Simulation summary

| compound | system | theory | remark | result |
|---|---|---|---|---|
| amorphous Si<sub>2</sub>N<sub>2</sub>O terminated with 1.7 NH<sub>2</sub>, 3.4 OH and 3.4 NH per nm² | surface N atom (bonded to H and 3 Si; donating an H bond to O; 2.0 Å below the adsorbate-free surface's top heavy atom) beside intact adsorbed HfI4, coverage 0.85 per nm² | r2SCAN on r2SCAN+rVV10 geometries | one small patch, and a learned potential made the glass; the surface is metastable, as it has a lower form; a bond of the surface opens | ground-state Bader charge of N -2.08 e; final-state Bader charge of N, including the core-hole charge -1.65 e |
| beta-Si<sub>3</sub>N<sub>4</sub> | pair made of a Hf substitutional on Si and a Mg substitutional on Si, charge 0 | DFT (r2SCAN) | - | q<sub>Bader</sub>(N) for one atom 1.2 Å from the defect center -1.91 e; q<sub>Bader</sub>(N) for one atom 2.1 Å from the defect center -1.54 e; q<sub>Bader</sub>(N) for one atom 2.2 Å from the defect center -1.53 e; q<sub>Bader</sub>(N) for one atom 2.4 Å from the defect center -2.28 e; q<sub>Bader</sub>(N) for one atom 2.5 Å from the defect center -2.13 e; q<sub>Bader</sub>(Si) for one atom 2.8 Å from the defect center 3.10 e |